monoclinic As2Se3 (P21/c), point defect C_Se, on the 4e site with 2 As neighbours at a mean 2.41 Å by r2SCAN+rVV10 => shortest C–Se separation, defect charge +2 1.98 angstrom, C off-site displacement, q = +2 1.89 angstrom